First-principles data

compound, case, method, remark, result
hydroxylated (0001) surface of α-Al2O3 at a bridging OH coverage of 15.3 nm⁻², "band of the Al-O stretch of OH bonded to two Al and Hf (the higher in wavenumber of 2 such; one mode per cell) at the reacting site before the step O-H* + (O)2HfCl2* → (O)3HfCl* + HCl (earlier: HfCl4 binds at O-H and loses Cl as HCl, then the grafted group loses Cl as HCl to another O-H), 1.4 nm² cell", rev-vdW-DF2, "such values missed their lab check in r2SCAN+rVV10; less sure, as it couples to atoms that were held", ν̃_harm 671 cm-1
adsorbate-free Co (0001) facet, "C atom (bonded to 3 C and Pt) of intact adsorbed Pt(MeCp)Me3, coverage 1.19 per nm²", RPBE ΔSCF on r²SCAN+rVV10 geometries, "not checked against measurements; at best metastable, as a reacted form is lower", "core-level C 1s binding-energy shift (relative to C bonded to 3 C and Pt in gaseous Pt(MeCp)Me3, after adding the adsorbate-free surface's work function) -0.58 eV"
amorphous In-Zn-O with In:Zn = 1:3, "O atom (of a hydroxyl; neighbours Zn at 2.02 Å (which has 4 O), Zn at 2.06 Å (4 O), In at 2.20 Å (5 O); H at 0.990 Å; 0.99 Å from the defect) at interstitial H (charge +1; as a hydroxyl; nearest metals Zn at 2.4 Å, Zn at 2.4 Å, Zn at 2.6 Å, Zn at 2.6 Å and In at 2.6 Å)", LAK on r²SCAN geometries, such values missed their lab check; a learned potential made the glass, C_Q(¹⁷O) -5.19 MHz; η_Q 0.71
amorphous In-Ga-Zn-O (In:Ga:Zn = 5:1:3), "O atom (neighbours Zn at 2.00 Å (which has 4 O), In at 2.18 Å (6 O), In at 2.22 Å (6 O), In at 2.25 Å (5 O)), defect-free, quenched sample 5, 1 eV broadening, energy scale calibrated to ZnO's measured peak", r²SCAN with a full core hole, not checked against measurements; a learned potential made the glass, oxygen K-edge photoabsorption cross section at peak 1 of 2 0.82 Mb; O K-edge XAS intensity at the top of peak 2 of 2 (as a cross section) 0.98 Mb